{"formula": "amorphous indium gallium zinc oxide with an atomic ratio of In:Ga:Zn = 2:1:2", "case": "O atom (bonded to 2 Ga and 2 Zn; 2.71 Å from the defect) at interstitial H (charge -1; as H on metal; nearest metals Zn at 1.7 Å, Ga at 2.0 Å, Zn at 2.0 Å, Ga at 3.1 Å and Zn at 3.2 Å)", "xc": "r2SCAN meta-GGA", "remark": "not checked against measurements; a learned potential made the glass; usually not the lowest form at this charge; without the cell's charged background, about 0.2 eV higher per unit of positive charge; with the core hole its sign may differ", "O 1s BE shift (initial state only) vs. mean O BE of the defect-free film [eV]": 0.41, "change in the atom's initial-state O 1s binding energy on introducing the defect [eV]": -0.06}
{"formula": "gaseous TiCl3(StBu)", "case": "name: (tert-butanethiolato)trichlorotitanium", "xc": "binary-encounter-Bethe (BEB) theory on G0W0 levels//ωB97X-D3(BJ)", "remark": "not checked against measurements", "total electron ionization cross section at 10 eV [Å²]": 0.0531, "total electron ionization cross section at 12 eV [Å²]": 0.651, "total electron ionization cross section at 15 eV [Å²]": 4.12, "total electron ionization cross section at 20 eV [Å²]": 11.1, "total electron ionization cross section at 30 eV [Å²]": 20.4, "total electron ionization cross section at 50 eV [Å²]": 27.7}
{"formula": "[Mo(C₂O₄)(OH)₂(H₂O)₂] in aqueous solution", "case": "distorted octahedral, triplet, ligand bound by 2 carboxyl O; ligand, in any protonation state: oxalate", "xc": "ωB97M-V/SMD//B3LYP-D4 with no outer waters", "Wiberg bond order, Mo–carboxyl O (minimum)": 0.47, "largest Wiberg bond index between Mo and a carboxyl O of the ligand": 0.48, "WBI_min(Mo–OH)": 0.87, "maximum Mo–OH Wiberg bond index": 0.93, "lowest Mo–H2O bond order (Wiberg)": 0.26, "largest Mo–water Wiberg bond order": 0.32}
{"formula": "alpha-GaN", "case": "complex formed by substitutional Be on the Ga site and a Ga vacancy defect, total magnetization (μB): 2 for q = +2, 1 for q = +1", "xc": "HSE06 + one-dimensional multiphonon theory", "remark": "the same atoms are lower as another defect; such values missed their lab check badly, and real capture can be far faster", "direct nonradiative multiphonon hole capture cross section at T = 300 K, initial charge state +1 [cm²]": 1.1e-17, "direct nonradiative multiphonon hole capture cross section at T = 150 K, initial charge state +1 [cm²]": 2.7e-18, "direct nonradiative multiphonon hole capture cross section at T = 450 K, initial charge state +1 [cm²]": 1.9e-17, "hole trapping coefficient at 300 K via direct multiphonon emission, trap charge state +1 prior to capture [cm³/s]": 1.1e-10, "apparent activation energy Eσ for hole capture at charge +1, from the cross-section near 300 K [eV]": 0.04}
{"formula": "the gas-phase protolysis Nb((CH3)3CN)(N(CH3)2)3 + HI → Nb((CH3)3CN)(N(CH3)2)2I + HN(CH3)2", "xc": "PW6B95-D3(BJ)//ωB97X-D3(BJ)", "remark": "the same calculation in ωB97M-V missed its lab check on transition metals' reaction enthalpies", "molar reaction enthalpy ΔrH at T = 298 K [kJ mol⁻¹]": -102.7}
{"formula": "the reaction Pt(CH3)2(cod)(g) + 6 H2(g) → Pt(s) + 5/2 C2H4(g) + 5 CH4(g)", "case": "cod: 1,5-cyclooctadiene", "xc": "optB88-vdW//rev-vdW-DF2", "remark": "this method missed its lab check, putting depositions too far uphill", "electronic reaction energy ΔEr [eV]": -4.08, "ΔG_rxn (200 °C, each gas at 1 bar) [eV]": -4.51, "ΔG_rxn (300 °C, each gas at 1 bar) [eV]": -4.74, "ΔG_rxn (400 °C, each gas at 1 bar) [eV]": -4.94}
{"formula": "dissociation of adsorbed NH₃ into adsorbed NH₂ and H on CH₂CHCH₂-precovered Ir(111) (1.9 CH₂CHCH₂ per nm²)", "case": "in-plane cell area 1.03 nm²", "xc": "harmonic transition-state theory on r2SCAN+rVV10//rev-vdW-DF2", "remark": "the same calculation in rev-vdW-DF2 missed its lab check on clean surfaces' barriers", "log₁₀ of the forward rate constant kf (s⁻¹) at 200 °C": 1.2, "log₁₀ of the forward rate constant kf (s⁻¹) at 300 °C": 3.2, "log₁₀ of the forward rate constant kf (s⁻¹) at 400 °C": 4.6, "log₁₀(k_−1/s⁻¹), reverse step, per site with θ = 1 for each reacting adsorbate, T = 300 °C": 4.7}
{"formula": "Li-Al codoped zincblende ZnO with 16.7% and 16.7% of the cations replaced, respectively", "case": "σ = 0, single SQS configuration, Zn₃₂Li₈Al₈O₄₈", "xc": "r2SCAN+rVV10", "Zn effective coordination number": 3.8, "average bond length of Zn [Å]": 1.957, "Al effective coordination number": 4.0, "average bond length of Al [Å]": 1.780, "Li effective coordination number": 3.8, "average bond length of Li [Å]": 1.937}
{"formula": "ordered In₀.₅Al₀.₅P", "sg": "P-4m2, No. 115", "case": "substitutional Ni on the Al site", "xc": "HSE06 hybrid DFT", "remark": "this method missed its lab check", "highest stable charge state [e]": 0.00, "lower limit of the stable charge states [e]": -2}
{"formula": "dried amorphous SiO2, with strained, exposed Si and 1.4 free OH per nm²", "case": "reaction O-H* + WF6 → O-WF5* + HF (first ligand exchange), in-plane supercell area of 1.45 nm²", "xc": "transition-state theory on r2SCAN+rVV10", "remark": "this method missed its lab check on barriers; one patch of a glass that a learned potential made", "log10(r/s⁻¹) per free site from the gas at 1 Torr and 100 °C": -2.5, "log10(r/s⁻¹) per free site from the gas at 1 Torr and 200 °C": -1.8, "log10(r/s⁻¹) per free site from the gas at 1 Torr and 300 °C": -1.3, "log10(r/s⁻¹) per free site from the gas at 1 Torr and 400 °C": -1.0}
{"formula": "(111) surface of TiN with a full NH overlayer where the next nitrogen layer would lie", "case": "N atom (bonded to N and 3 Ti of the surface) of adsorbed atomic N, adsorbed at an areal density of 1.08/nm²", "xc": "PBEsol ΔSCF on r2SCAN+rVV10 geometries", "remark": "its lab check passed, but had no case like this; an idealized termination; a bond of the surface opens", "N 1s binding energy (referenced to the Fermi level, calibrated to one measured line) [eV]": 397.66, "N 1s BE shift from the substrate signal [eV]": 0.22}
{"formula": "Al₂O₃ on arsenic-terminated (001) In₀.₅Ga₀.₅As", "case": "O atom (bonded to 1 H at 0.96 Å and 2 Al at 1.76 to 1.98 Å; bonded to the added H; 1.3 Å into the amorphous Al2O3 from the interface) at interstitial H (charge +1; 0.3 Å into the amorphous Al2O3 from the interface) in a stack", "xc": "PBEsol ΔSCF on HSE06 geometries", "remark": "atoms' shifts narrowly missed their lab check; one small model of the interface; the alloy is an ordered stand-in; includes a wider rearrangement of the stack", "EB(O 1s, with defect) − EB(O 1s, same atom without defect) [eV]": 1.63, "initial-state part of the defect-induced O 1s BE shift (same atom, with vs. without the defect) [eV]": 1.16, "final-state relaxation contribution to the O 1s BE shift vs. the same atom with no defect [eV]": 0.47}
{"formula": "β-Si₃N₄", "case": "complex formed by substitutional P on the Si site and substitutional P on the Si site, total magnetization (μB): 1 for q = -1, 0 for q = -2", "xc": "HSE06 hybrid DFT", "remark": "it has rearranged away from the named sites; one charge is never the lowest (negative U); such barriers missed their lab check, and real ones can be far lower", "classical electron capture barrier at charge -1 from the configuration coordinate diagram [eV]": 0.01, "Marcus barrier for conduction-band electron capture by the -1 charge state [eV]": 0.01, "activation barrier for capture of a hole at charge -2, Marcus model [eV]": 1.67}
{"formula": "reaction OH* → H* + O* on Ru/Si-terminated CsCl-type RuSi(110) precovered with 12.3 Si per nm²", "case": "in-plane cell area 0.97 nm²", "xc": "RPBE//rev-vdW-DF2", "remark": "not checked against measurements", "reaction energy at infinite separation of the adsorbed species [eV]": -1.11}
{"formula": "gas-phase reaction GaF₂I + HI → GaFI₂ + HF", "xc": "ωB97M-V//ωB97X-D3(BJ)", "remark": "this method missed its lab check on activation energies", "298 K activation enthalpy for the singlet channel measured from the separated-reactant asymptote [kJ mol⁻¹]": -15.1}
{"formula": "bare W(110)", "case": "C atom (bonded to H and 2 C, and to 3 W of the surface) of intact adsorbed Pt(MeCp)Me3, coverage 0.88 per nm²", "xc": "r2SCAN on r2SCAN+rVV10 geometries", "remark": "partly dissociated, with a bond stretched by over 18%; at best metastable, as a reacted form is lower", "ground-state partial charge on C from Bader analysis [e]": -0.45, "final-state Bader charge of C, including the core-hole charge [e]": -1.19, "adsorbate's uptake of Bader electrons in response to core ionisation (overstates the charge transfer)": 0.82}
{"formula": "CH₃C(CH)O on the mixed aluminum/ruthenium-terminated RuAl (110) surface", "xc": "RPBE//rev-vdW-DF2", "remark": "the same calculation in rev-vdW-DF2 missed its lab check", "energy of formation from CH₄(g), H₂O(g) and H₂(g) [eV]": 3.35}
{"formula": "monoclinic HfO₂", "case": "complex formed by substitutional Sn on the Hf site and substitutional Ti on the Hf site, charge -1, spin 1/2, about C1 symmetry, nucleus: O with 1 Ti at 2.02 Å and 2 Hf at 2.03 to 2.09 Å, 2.02 Å from the atom with the most spin", "xc": "DD-PBE0 on HSE06 geometries", "¹⁷O hyperfine coupling (Axx + Ayy + Azz)/3 [MHz]": 4.51, "axial component of the ¹⁷O hyperfine tensor, (A∥ − A_iso)/2 [MHz]": -1.84, "¹⁷O NQCC [MHz]": -1.08, "net unpaired spin inside the atomic Voronoi polyhedron [electrons]": 0.010}
{"formula": "amorphous indium gallium zinc oxide with an atomic ratio of In:Ga:Zn = 1:1:4", "case": "In atom (bonded to 4 O; 2.75 Å from the defect) at interstitial H (charge +1; as a hydroxyl; nearest metals Zn at 2.4 Å, Ga at 2.4 Å, Zn at 2.6 Å, In at 2.7 Å and Ga at 3.3 Å)", "xc": "r2SCAN meta-GGA", "remark": "such values missed their lab check, which had only other elements; a learned potential made the glass; includes a lasting rearrangement of the glass", "indium-115 quadrupolar coupling C_Q [MHz]": 212, "asymmetry parameter of the nuclear quadrupole interaction": 0.58}
{"formula": "gaseous PMe2(NEt2)", "case": "name: (diethylamino)dimethylphosphine", "xc": "G0W0@ωB97X-D3(BJ)//ωB97X-D3(BJ)", "ionization energy of occupied level 13, counted from the highest, degenerate levels grouped [eV]": 17.6, "ionization energy of occupied level 14, counted from the highest, degenerate levels grouped [eV]": 19.7}
{"formula": "hydroxylated (010) face of beta-Ga₂O₃ bearing 5.8 terminal and 5.8 bridging OH groups per square nanometer", "case": "surface O atom (bonded to 2 Ga, and to Si of the adsorbate; 0.6 Å below the adsorbate-free surface's top heavy atom) beside the adsorbed product of the step O-H* + Si2Cl6 → O-Si(SiCl3)Cl2* + HCl (SiCl3 = trichlorosilyl), adsorbed at an areal density of 0.73/nm²", "xc": "r2SCAN+rVV10", "remark": "the product may have lower forms", "shortest O–Ga bond length [Å]": 1.82, "longest O-Ga bond distance [Å]": 2.10, "interatomic distance of the O-Si bond (substrate to adsorbate) [Å]": 1.65}
{"formula": "aqueous cleavage of the Si-Sb bond of SiH2(OH)-SbH2 (a cluster model of antimony-doped silicon) by HF with H3O⁺", "case": "associative mechanism, 3 additional explicit waters, preformed etchant complex at 1 mol/L", "xc": "ωB97M-V/SMD//B3LYP-D4", "remark": "this method missed its lab check", "gas-phase ΔEel part of the activation Gibbs energy at 25 °C [kJ mol⁻¹]": 91.3, "implicit solvation contribution to the free energy barrier at 25 °C [kJ mol⁻¹]": -84.5, "zero-point energy contribution to the Gibbs free energy of activation at 25 °C [kJ mol⁻¹]": 15.5, "thermal enthalpy correction to ΔG‡ (excluding ZPE) at 25 °C [kJ mol⁻¹]": 1.6, "entropy correction (-TΔS) to the Gibbs activation energy at 25 °C [kJ mol⁻¹]": 47.3}
{"formula": "the reaction Ni(CH3CH(CH3)NCHCHNC(CH3)CH3)(iPr-dad)* → Ni(iPr-dad)* + CH3CH(CH3)NCHCHNC(CH3)CH3* on Ni(111)", "case": "iPr-dad: 1,4-diisopropyl-1,4-diazabutadiene", "xc": "RPBE//rev-vdW-DF2", "remark": "this method puts whole depositions too far uphill; close to its periodic image, so may depend on the cell's size", "reaction energy at infinite separation of the adsorbed species [eV]": -0.70}
{"formula": "Ir atom dissolved interstitially in amorphous Si₄O₅N₂", "case": "for q = 0, averaged over cells with only the lowest-energy site of each counted", "xc": "r2SCAN meta-GGA", "remark": "not checked against measurements; a learned potential made the glass", "insertion energy relative to bulk Ir [eV]": 2.43, "solution energy relative to a free Ir atom [eV]": -4.67}